When Be1 Cl6 Ge1 K2 (R3) is calculated with evGW@r²SCAN, the calculated VBM–CBM gap is 7.19 eV. When a (010) slab of B2 Gd1 Ru2 (Fddd) (thickness t = 6.7 Å) is calculated with PBEsol+SOC, the density of states within about 0.2 eV of the Fermi energy is 0.756 states/eV per atom, the max. atomic spin moment m_s is 6.731 μB and the max. abs. orbital moment on a single atom is 0.102 μB. When Mn1 Ti1 V2 (Immm) is calculated with r2SCAN meta-GGA, the softest optical mode frequency at q = 0 (negative if unstable) is 194.7 cm^-1. We ran OFR2 on a neutral Bi interstitial in Bi1 Ga1 Ge2 Te5 (R3m) (36-atom cell, chemical potentials of the pure elements) (remark: doubtful: it includes the strain energy of another functional's geometry) and found that its energy of formation is 0.11 eV. When C3 Hf3 N2 Nb2 (I4/mmm) is calculated with MACE-MPA-0 (machine-learned potential), the volume is 11.7 Å³/atom. When a (001) slab of S3 Sc2 (Fddd) (thickness t = 16.4 Å) is calculated with HSE06 hybrid DFT, the calculated VBM–CBM gap is 2.19 eV. In experiments on bulk S3 Sc2 (Fddd), the band gap is 2.78 eV. When a (110) slab of Al1 Ga1 Ge1 (F-43m) (thickness t = 8.8 Å) is calculated with DFT (PBEsol) (remark: doubtful), the work function Φ is 4.40 eV. When the (11-20) surface of ZnAlPS (R3m) (17.2 Å film) is calculated with HISS, the ionization potential is 6.63 eV. When a neutral Ca vacancy (8-fold site) in Ca2AsH (Cmcm) (32-atom cell) is calculated with DD-r²SCANH, the calculated largest spacing between adjacent energy levels near the Fermi level is 2.004 eV and the calculated E_LUMO − E_HOMO is 0.000 eV. We ran DFT (PBEsol) on Cl at the F position (next to 6 K) in F3 Fr1 K2 (P-3m1) (x_Cl = 3.7%) and found that its calculated largest spacing between adjacent energy levels near the Fermi level is 5.005 eV and its calculated E_LUMO − E_HOMO is 5.005 eV. We ran r2SCAN meta-GGA on Pb2 S3 Sn2 Te1 (P-1) and found that its a-axis length is 4.267 Å, its unit-cell edge length b is 7.355 Å, its unit-cell edge length c is 7.407 Å, its density ρ is 6.628 g/cm³, its mean nearest-neighbor separation is 2.969 Å and its minimum distance between any two atoms is 2.924 Å. When B1 Ba2 Ir2 Sn2 (C2/m) is calculated with HSE06 hybrid DFT, the density of states within about 0.4 eV of the Fermi energy is 0.310 states/eV per atom. We ran DFT (PBEsol) on a neutral Ag vacancy (site 1 of 2) in Ag6 Al1 Mg1 (P-6m2) (supercell of 24 atoms) (remark: doubtful) and found that its density of states within about 0.4 eV of the Fermi energy is 0.321 states/eV per atom. When a (110) slab of Cd2 S1 Se1 (I-42d) (thickness t = 6.3 Å) is calculated with vdW-DF-cx (remark: doubtful: it includes the strain energy of another functional's geometry), the surface formation energy is 0.53 J m-2. When Ge at the Ga position (next to 2 Ga, 6 Zn and 4 Zr) in Ga3 Zn3 Zr2 (Pmmm) (1-in-12 replacement) is calculated with r2SCAN meta-GGA, the substitution energy is 0.27 eV. We ran MACE-MPA-0 (machine-learned potential) on a neutral Ir vacancy in Co4 Ir1 Nb1 (F-43m) (24-atom cell, chemical potentials of the pure elements) and found that its energy of formation is 2.79 eV. We ran HSE06 hybrid DFT on a (10-10) slab of Bi1 Ca1 Cu1 (P6_3mc) (thickness t = 11.9 Å) (remark: doubtful) and found that its EA is 3.76 eV. When a sheet of SbS2 (C2/m) (1 layer) is calculated with HSE06+D3, the cleaving energy is 0.27 J m-2. We ran HSE06 hybrid DFT on Ti at the Sc position (site 1 of 3) in Cu4 Sc3 Y1 (P4/mmm) (1-in-12 replacement) and found that its density of states within about 0.4 eV of the Fermi energy is 0.580 states/eV per atom. When Au8 Cd1 Cu5 Zn2 (Cm) (near configuration) is calculated with r2SCAN meta-GGA, the closest separation of the Cd atom pair is 3.478 Å. When a (110)-cut slab of Rh1 Ta4 (parent-cubic {310} orientation, thickness of about 10 Å, with replacement of the outermost tantalum by niobium) is calculated with r2SCAN meta-GGA, the calculated VBM–CBM gap is 0.00 eV. When a (100) slab of Au1 Co2 Zr2 (P4/mbm) (thickness t = 3.4 Å) is calculated with DFT-LDA, the net spin moment is 0.21 μ_B/atom. We ran r2SCAN meta-GGA on a (100) slab of Br1 O1 Pu1 (P4/nmm) (thickness t = 6.1 Å) (remark: doubtful) and found that its density of states within about 0.2 eV of the Fermi energy is 0.966 states/eV per atom and its spin polarisation in the vicinity of the Fermi level is 100 %. When a (110) slab of Mn1 Rh2 Zr1 (Fm-3m) (thickness t = 6.6 Å) is calculated with SevenNet-0 (machine-learned potential), the surface formation energy is 1.50 J m-2.